Computed values

When a (100) slab of AuSn (Pnma) (4.3 Å film) is calculated with HSE (remark: doubtful: it includes the strain energy of another functional's geometry), the surface energy γ is 0.57 J m-2. We ran GGA-PBEsol on a substitutional F impurity at the O site (F_{O}) (4-fold site) in orthorhombic GdCrO3 (1 in 24) (remark: not the ground state) and found that its energy of substitution is 0.76 eV. We ran BEEF-vdW on a (100) slab of Sr2Ca2Bi2S (I4/mmm) (12.9 Å film) (remark: doubtful: it includes the strain energy of another functional's geometry) and found that its surface energy γ is 0.62 J m-2. When a (010) slab of SrW2O6 (C2/m) (13.2 Å film) is calculated with v2-sregTM, the valence band maximum below the vacuum level is 6.03 eV. We ran HSEsol on YGaAl2 (P4/mmm) and found that its DOS within ~0.4 eV of EF is 0.286 states/eV per atom. We ran DFT-LDA on a (110) slab of MnRu5Al4 (P4/mmm) (4.2 Å film) and found that its total magnetic moment per atom is 0.35 μ_B/atom. We ran HSE on La2PdZnO6 (R-3) and found that its lattice parameter along the a axis is 5.664 Å and its cell parameter along the c axis is 13.29 Å. When the (100) surface of Ca2MgPd2 (Immm) (4.3 Å film) is calculated with mBEEF, the calculated energy gap is 0.00 eV. We ran r²SCAN on the (11-20) surface of Th2N2S (P-3m1) (12.0 Å film) and found that its valence band maximum below the vacuum level is 3.73 eV. When FeSN (Pmn21) is calculated with HSE, the calculated energy gap is 0.00 eV. We ran DFT-LDA on a neutral vacancy on the Fe sublattice (V_{Fe}) in Ba2FeNbO6 (Fm-3m) (40-atom cell) (remark: not the ground state; doubtful: the moment doesn't fit the electron count, so bands are partly filled on this k-mesh) and found that its calculated occupied-unoccupied gap is 0.000 eV. When a (010) slab of MgZnS2 (Pnma) (7.3 Å film) is calculated with HISS (remark: doubtful: it includes the strain energy of another functional's geometry), the surface energy γ is 0.43 J m-2. We ran r²SCAN on a (001) slab of Ca2Ir2Al3 (C2/m) (12.8 Å film) and found that its WF is 3.71 eV. When BaTiRhP2 (I-4m2) is calculated with GGA-PBEsol, the ΔHf is -1.13 eV atom⁻¹. When Ba6Ni5O15 (R32) is calculated with BLYP, the largest atomic spin magnetic moment is 1.491 μ_B. When Nb3Pd2Al3 (P-62m) is calculated with rev-vdW-DF2, the calculated energy gap is 0.00 eV.